compound & system & method & remark & result \\
\hline
non-crystalline SiO₂ with 4.1 surface OH groups per square nanometer & reaction O-H* + Si3H8 → O-SiH(SiH3)2* + H2, supercell area 1.45 nm², p_gas = 10 Pa & transition-state theory on HSE06-D3(BJ)//r2SCAN+rVV10 & r2SCAN+rVV10 missed its lab check on sticking probabilities; one patch of a glass that a learned potential made; the slab has a lower form & log10(net TOF / s⁻¹) at 150 °C, without competing reactions -11.0; log10(net TOF / s⁻¹) at 250 °C, without competing reactions -9.2; log10(net TOF / s⁻¹) at 350 °C, without competing reactions -7.9; log10(net TOF / s⁻¹) at 450 °C, without competing reactions -6.9 \\
amorphous Si₃N₄ with surface densities of 4.3 NH₂ and 4.3 NH per nm² & reaction N-H* + Hf(MeCp)2Me2 → N-Hf(MeCp)2Me* + CH4 (Hf(MeCp)2Me2 = dimethylbis(methylcyclopentadienyl)hafnium) at a full inhibitor layer of acetylacetone (enol) (bound by Hacac + NH2* → C5H7O2* + NH3; 3.4 per nm²), less one molecule per cell,, supercell area 1.16 nm², p_gas = 10 Pa & transition-state theory on ωB97M-V//r2SCAN+rVV10 & not checked against measurements; a spectator ligand has slipped on or left its metal; its edge-sharing tetrahedra may be unusually reactive; one patch of a glass that a learned potential made; the slab has a lower form; with estimated vibrations & log10(net TOF / s⁻¹) at 150 °C, without competing reactions -21.8; log10(net TOF / s⁻¹) at 250 °C, without competing reactions -18.3; log10(net TOF / s⁻¹) at 350 °C, without competing reactions -15.9 \\
clean Ru(0001) & reaction Si(nBu)(OH)3 → C4H11O3Si* + H* (by O-H scission; Si(nBu)(OH)3 = butyltrihydroxysilane), supercell area 1.01 nm², p_gas = 10 Pa & transition-state theory on r2SCAN+rVV10 & this method missed its lab check on sticking probabilities; assumes that the H is carried off; with estimated vibrations & log10(net TOF / s⁻¹) at 150 °C, without competing reactions 4.3; log10(net TOF / s⁻¹) at 250 °C, without competing reactions 4.3; log10(net TOF / s⁻¹) at 350 °C, without competing reactions 4.3; log10(net TOF / s⁻¹) at 450 °C, without competing reactions 4.2 \\
clean W(110) & reaction AlMe2(OiPr) → AlC4H10O* + CH3* (AlMe2(OiPr) = isopropoxodimethylaluminium) at a full inhibitor layer of aniline (bound by aniline → C6H6N* + ½ H2; 2.0 per nm²), supercell area 1.48 nm², p_gas = 10 Pa & transition-state theory on rev-vdW-DF2//r2SCAN+rVV10 & not checked against measurements; a higher saddle may lie on the way; the product can fall back, so it assumes a further step that takes 1 s; with estimated vibrations & log10(net TOF / s⁻¹) at 150 °C, without competing reactions 1.6; log10(net TOF / s⁻¹) at 250 °C, without competing reactions -0.7; log10(net TOF / s⁻¹) at 350 °C, without competing reactions -3.1 \\